crystal, symmetry, system, method, remark, result
ionizing electron–MoBr(CO)2 collision producing MoBr(CO) + CO⁺ + 2e in the gas phase, -, -, r²SCAN-D4//ωB97X-D3(BJ), not checked against measurements; a ground state's spin is unsure, thermodynamic threshold (T = 0 K) 15.37 eV
NiAl(110) / cubic 3C-SiC(111) (Si-terminated) coincidence interface containing interstitial H, -, "preferred site, area per solute 1.16 nm², surface cell ratio 10:14, relative rotation 10.9°, residual SiC strain 1.4% / -0.6%", DFT (r2SCAN), "an idealized interface, with no sites tried inside the SiC", distance from the H solute to the nearest Ni atom 1.50 Å; distance from the H solute to the nearest Si atom 1.99 Å; distance from the H solute to the nearest Al atom 2.06 Å; H solute charge from Bader analysis -0.45 e; site volume of the H solute from Voronoi tessellation 8.9 Å3
a parallel bilayer of WSi2N4 sliding from AbBcBbA BcCaCcB to AbBcBbA CaAbAaC stacking, -, "sites lettered from the bottom, anions in capitals", r²SCAN+rVV10, -, unit-cell parameter frozen at the single-layer value 2.895 Å
reaction Mo((CH3)3CN)Cl* → MoCl* + (CH3)3CN* on Mo(110), -, -, rev-vdW-DF2, this method puts whole depositions too far uphill, ΔrE for separately adsorbed species -0.09 eV
cubic Y2O3, Ia-3, "vacancy of O, net spin 0 μB at charge +2 and 1 μB at charge +1", hybrid DFT (HSE06), such values missed their lab check, emission bandwidth at 0 K for electron capture by a center of charge +2 0.50 eV
acid dissociation [Ag(C3H4N2)(H2O)2]⁺(aq) ⇌ [Ag(C3H4N2)(OH)](aq) + H2O + H⁺(aq), -, "ligand, in any protonation state: imidazole", r²SCAN-D4/SMD//B3LYP-D4 with no outer waters and a literature proton hydration energy, the same calculation in ωB97M-V/SMD missed its lab check; the method's mean absolute error on like measurements is 4.0 log units, pK_a at 25 °C 8.0
HCN/β-Mo2N(001) (mixed Mo/N termination), -, -, detailed balance with unit sticking on optB88-vdW//rev-vdW-DF2, the same calculation in rev-vdW-DF2 missed its lab check on binding energies, log10 k_des (s⁻¹) at 200 °C -7.4; log10 k_des (s⁻¹) at 300 °C -3.2; log10 k_des (s⁻¹) at 400 °C -0.3
Ti substituting for Al at the Σ5 (210)[001] symmetric tilt grain boundary in L12 Al3Sc, -, 2.68 solute atoms per nm², r²SCAN + Landauer transport, this method missed its lab check on pure metals' clean boundaries; what a magnetic solute adds depends strongly on the functional; the functionals differ on the solute's moment; may not be converged, segregation-induced change in GB specific resistance 0.78 fΩ m²; RA 2.31 fΩ m²; mean electron reflection probability 57.1 %; area-normalized Landauer conductance 0.2470 ×10¹⁵ S/m²